Computed values

Crystal & Symmetry & Case & Theory & Remark & Surface energy [J/m2] \\
\hline
Sc$_3$MoN$_4$(110) slab & P2/c & d$_{slab}$ = 7.9 Å & r²SCAN+SOC & doubtful: it includes the strain energy of another functional's geometry & 2.2 \\
PdZn$_5$(010) slab & Amm2 & d$_{slab}$ = 4.2 Å & DFT-r2SCAN & - & 1.2 \\
C16 Al$_2$Cu(101) slab & - & d$_{slab}$ = 3.8 Å & DFT-r2SCAN & - & 1.3 \\
orthorhombic RuB$_2$(100) slab & - & d$_{slab}$ = 10.0 Å & DFT-r2SCAN & - & 2.7 \\
CaAu3Zn3 & P63/m & (0001) surface, 10.5 Å film & DFT-PBEsol & - & 1.0 \\
LaNiGa(11$\bar{2}$0) slab & P6$_3$/mmc & d$_{slab}$ = 8.5 Å & MS0 & doubtful: it includes the strain energy of another functional's geometry & 1.2 \\
FeCo3Ge & Cmcm & (001) surface, 7.9 Å film & DFT-HSE06 & doubtful: it includes the strain energy of another functional's geometry & 1.9 \\
In$_2$AlAs$_3$(10$\bar{1}$0) slab & P6$_3$mc & d$_{slab}$ = 7.3 Å & DFT-r2SCAN & - & 0.5 \\